{"formula": "methylated silica glass (SiCOH) with equal numbers of methyl groups and Si atoms (simulation cell Si22C22O33H66)", "case": "one Xe atom, lowest-energy interstitial site of one cell, centre 1.34 Å from the nearest pristine host atom, shortest contact with the host Xe···H 3.19 Å", "xc": "rev-vdW-DF2 on r2SCAN+rVV10 geometries", "remark": "not checked against measurements; the glass is a bond-switching model", "E_sol (vs. free gas, < 0 if bound) [eV]": -0.07}
{"formula": "RuAl", "sg": "Pm-3m", "case": "Cu on Al's site", "xc": "r2SCAN", "remark": "not checked against measurements", "solution energy of Cu relative to bulk Cu and bulk Al [eV]": 2.37}
{"formula": "a-Ta2O5", "case": "one Ar atom, lowest-energy interstitial site of one cell, centre 2.51 Å from the nearest pristine host atom, shortest contact with the host Ar···O 2.74 Å", "xc": "r2SCAN on r2SCAN+rVV10 geometries", "remark": "not checked against measurements; a learned potential made the glass", "E_sol (vs. free gas, < 0 if bound) [eV]": 0.54}
{"formula": "molybdenum interstitial in amorphous HfAl2O5", "case": "charge +2, Fermi level at the gap centre, ⟨lowest-energy site⟩ averaged over the simulation cells", "xc": "HSE06 on r2SCAN geometries", "remark": "not checked against measurements; a learned potential made the glass; the glass settled further in some cells", "solution energy relative to a free molybdenum atom [eV]": -3.48}
{"formula": "cobalt interstitial in amorphous SiO2", "case": "charge +1, Fermi level at the gap centre, ⟨lowest-energy site⟩ averaged over the simulation cells", "xc": "r2SCAN", "remark": "not checked against measurements; a learned potential made the glass", "heat of solution relative to bulk Co [eV]": 2.55, "solution energy relative to a free cobalt atom [eV]": -2.07}
{"formula": "cubic PtAl2 intermetallic", "sg": "Fm-3m, no. 225", "case": "Cl interstitial defect (Cl_i), most stable site, Cl next to 3 Pt and 4 Al, host Al displaced off the lattice sites, Cl taken from HCl with release of H2", "xc": "r2SCAN", "remark": "not checked against measurements; a lower, broken-up form of the interstitial isn't counted", "solution energy E_sol excluding zero-point energy [eV]": 3.34, "ZPE-corrected solution energy [eV]": 3.32}
{"formula": "cubic cobalt silicide (CoSi2)", "sg": "Fm-3m, no. 225", "case": "Al dopant on a Si site (AlSi)", "xc": "r2SCAN", "remark": "not checked against measurements", "solution energy of Al relative to bulk Al and bulk Si [eV]": 0.23}
{"formula": "ruthenium interstitial in amorphous WSi2", "case": "relaxed from the largest voids, site-averaged", "xc": "PBEsol on r2SCAN geometries", "remark": "not checked against measurements; a learned potential made the glass", "heat of solution relative to bulk Ru [eV]": -1.36}
{"formula": "TiC", "sg": "Fm-3m", "case": "B trapped at a vacancy of C, B next to 6 Ti, including the vacancy's formation, B taken from B2H6 with release of H2, removed C referred to the pure element", "xc": "PBEsol on rescaled r2SCAN geometries", "remark": "not checked against measurements", "solution energy E_sol excluding zero-point energy [eV]": 1.20, "solution energy including r2SCAN zero-point energy [eV]": 0.88}
{"formula": "tetragonal molybdenum nitride (Mo2N)", "sg": "I41/amd, no. 141", "case": "Ni dopant on a Mo site (NiMo)", "xc": "r2SCAN", "remark": "not checked against measurements; the host's order may not be its lowest; the perfect host can distort, which makes this less sure; may not be converged with the cell's size", "solution energy of Ni relative to bulk Ni and bulk Mo [eV]": 0.29}
{"formula": "tetragonal CuAl2 intermetallic", "sg": "I4/mcm, no. 140", "case": "bound F–vacancy pair, with the vacancy on the Al site,, F adjacent to 2 Al, relative to the vacancy-free host and F2 gas, pure Al as reservoir for the removed Al", "xc": "r2SCAN", "remark": "not checked against measurements", "solution energy E_sol excluding zero-point energy [eV]": -2.52, "ZPE-corrected solution energy [eV]": -2.50}
{"formula": "tetragonal NbAl3 intermetallic", "sg": "I4/mmm, no. 139", "case": "O interstitial defect (O_i), most stable position, O coordination: 5 Al + 1 Nb, O source: O2(g)", "xc": "PBEsol on rescaled r2SCAN geometries", "remark": "not checked against measurements", "solution energy E_sol excluding zero-point energy [eV]": -1.65, "solution energy including r2SCAN zero-point energy [eV]": -1.64}
{"formula": "hexagonal Zr", "sg": "P63/mmc, no. 194", "case": "Ti at a substitutional site (TiZr)", "xc": "RPBE on r2SCAN geometries", "remark": "not checked against measurements", "heat of solution of Ti from bulk titanium [eV]": 0.18}
{"formula": "hydrogenated amorphous silicon carbide (SiC:H) with 42% H (modelled as Si40C44H60)", "case": "one NO molecule, at one cell's lowest site, centred 2.91 Å from the nearest atom of the undisturbed glass, closest contact O to H 2.60 Å", "xc": "rev-vdW-DF2 on r2SCAN+rVV10 geometries", "remark": "not checked against measurements; the glass is a bond-switching model; the search can miss sites where the gas takes an electron or reacts", "E_sol (vs. free gas, < 0 if bound) [eV]": -0.38}
{"formula": "cubic Mo", "sg": "Im-3m, no. 229", "case": "Br interstitial defect (Br_i), preferred site, Br from HBr with H2 evolution", "xc": "r2SCAN+rVV10 on rescaled r2SCAN geometries", "remark": "not checked against measurements; the small cell strains the interstitial, raising its energy", "solution energy E_sol excluding zero-point energy [eV]": 9.08, "solution energy including r2SCAN zero-point energy [eV]": 9.11}
{"formula": "HfN", "sg": "Fm-3m", "case": "H trapped at a vacancy of Hf, H next to 1 N, including the vacancy's formation, H taken from H2 gas, removed Hf referred to the pure element", "xc": "RPBE on rescaled r2SCAN geometries", "remark": "not checked against measurements", "solution energy E_sol excluding zero-point energy [eV]": 2.28, "solution energy including r2SCAN zero-point energy [eV]": 2.43}
{"formula": "porous low-k organosilicate glass (SiCOH) with two methyl groups per three Si atoms (simulated as Si27C18O45H54)", "case": "one HF molecule, lowest-energy interstitial site of one cell, centre 2.62 Å from the nearest pristine host atom, shortest contact with the host H···O 1.66 Å", "xc": "r2SCAN+rVV10", "remark": "not checked against measurements; the glass is a bond-switching model", "E_sol (vs. free gas, < 0 if bound) [eV]": -0.51, "zero-point correction to the dissolution energy [eV]": 0.07}
{"formula": "interstitial Ir in a-SiCN:H with 39 at.% H", "case": "charge +2, Fermi level at the gap centre, ⟨lowest-energy site⟩ averaged over the simulation cells", "xc": "r2SCAN+rVV10 on r2SCAN geometries", "remark": "not checked against measurements; the glass is a bond-switching model; the glass settled further in some cells", "heat of solution relative to bulk Ir [eV]": 4.78, "solution energy relative to a free iridium atom [eV]": -2.79}
{"formula": "one excess Au atom in hydrogenated a-Si with 10% H", "case": "charge +1, Fermi level at the gap centre, ⟨lowest-energy site⟩ averaged over the simulation cells", "xc": "DD-PBE0 on r2SCAN geometries", "remark": "not checked against measurements; a learned potential made the glass; the glass settled further in some cells", "solution energy relative to a free gold atom [eV]": -3.08}
{"formula": "ZrN", "sg": "Fm-3m", "case": "Mn on N's site, rich limits set by the pure elements or spontaneous vacancies, ignoring other compounds", "xc": "PBEsol on r2SCAN geometries", "remark": "not checked against measurements", "Mn impurity formation energy in the Zr-rich limit, referenced to bulk Mn [eV]": 4.03, "Mn impurity formation energy in the N-rich limit, referenced to bulk Mn [eV]": 7.00}
{"formula": "copper interstitial in amorphous Ru46W28N26", "case": "relaxed from the largest voids, site-averaged", "xc": "PBEsol on r2SCAN geometries", "remark": "not checked against measurements; a learned potential made the glass; the glass settled further at some sites", "heat of solution relative to bulk Cu [eV]": 0.27}
{"formula": "an extra Zn atom in amorphous Al2SiO5", "case": "charge +1, Fermi level at mid-gap, mean over cells' lowest sites", "xc": "DD-PBE0 on r2SCAN geometries", "remark": "not checked against measurements; a learned potential made the glass", "solution energy relative to a free zinc atom [eV]": -0.27}
{"formula": "tetragonal TiAl3 intermetallic", "sg": "I4/mmm, no. 139", "case": "W dopant on an Al site (WAl), most favorable crystallographically distinct site", "xc": "optB86b-vdW on r2SCAN geometries", "remark": "not checked against measurements", "solution energy of W relative to bulk W and bulk Al [eV]": 1.24}
{"formula": "TaC", "sg": "Fm-3m", "case": "Ni on Ta's site", "xc": "RPBE on r2SCAN geometries", "remark": "not checked against measurements", "solution energy of Ni relative to bulk Ni and bulk Ta [eV]": 3.43}
{"formula": "cubic NiAl intermetallic", "sg": "Pm-3m, no. 221", "case": "Sn dopant on an Al site (SnAl)", "xc": "RPBE on r2SCAN geometries", "remark": "not checked against measurements", "solution energy of Sn relative to bulk Sn and bulk Al [eV]": 1.55}
{"formula": "one Bi interstitial in carbon-doped oxide (SiCOH) with one in four bridges being CH2", "case": "charge -1, Fermi level at the gap centre, ⟨lowest-energy site⟩ averaged over the simulation cells", "xc": "HSE06 on r2SCAN geometries", "remark": "not checked against measurements; the glass is a bond-switching model", "solution energy relative to a free bismuth atom [eV]": 1.82}
{"formula": "interstitial metal atom, Ni, in organosilicate low-k dielectric (SiCOH) with [CH3]/[Si] = 2/3", "case": "charge -1, Fermi level at the gap centre, ⟨lowest-energy site⟩ averaged over the simulation cells", "xc": "r2SCAN", "remark": "not checked against measurements; the glass is a bond-switching model", "heat of solution relative to bulk Ni [eV]": 4.88, "solution energy relative to a free nickel atom [eV]": 0.29}
{"formula": "copper interstitial in amorphous GeSe", "case": "charge -1, Fermi level at the gap centre, ⟨lowest-energy site⟩ averaged over the simulation cells", "xc": "HSE06 on r2SCAN geometries", "remark": "not checked against measurements; a learned potential made the glass", "solution energy relative to a free copper atom [eV]": -3.16}
{"formula": "Mo atom dissolved interstitially in amorphous SiOCN with 11% H content", "case": "charge state 0, ground-state site in each structural model, averaged over models", "xc": "DD-PBE0 on r2SCAN geometries", "remark": "not checked against measurements; the glass is a bond-switching model", "solution energy relative to a free molybdenum atom [eV]": -1.72}
{"formula": "hexagonal tantalum nitride (TaN)", "sg": "P-6m2, no. 187", "case": "Ru dopant on a N site (RuN), rich limits from the elemental reference phases or the onset of spontaneous vacancy formation, neglecting secondary compound phases", "xc": "PBEsol on r2SCAN geometries", "remark": "not checked against measurements; may not be converged with the cell's size", "Ru impurity formation energy in the Ta-rich limit, referenced to bulk Ru [eV]": 8.42, "Ru impurity formation energy in the N-rich limit, referenced to bulk Ru [eV]": 11.08}
{"formula": "isolated Mg atom dissolved in low-density a-SiO2", "case": "charge state 0, ground-state site in each structural model, averaged over models", "xc": "PBEsol on r2SCAN geometries", "remark": "not checked against measurements; the glass is a bond-switching model", "heat of solution relative to bulk Mg [eV]": 0.39, "solution energy relative to a free magnesium atom [eV]": -1.33}
{"formula": "cubic Ir", "sg": "Fm-3m, no. 225", "case": "P interstitial defect (P_i), energetically favored site, phosphorus surrounded by 6 Ir, supplied by PH3 decomposition giving off H2", "xc": "RPBE on rescaled r2SCAN geometries", "remark": "not checked against measurements; the small cell strains the interstitial, raising its energy", "solution energy E_sol excluding zero-point energy [eV]": 3.16, "solution energy including r2SCAN zero-point energy [eV]": 3.03}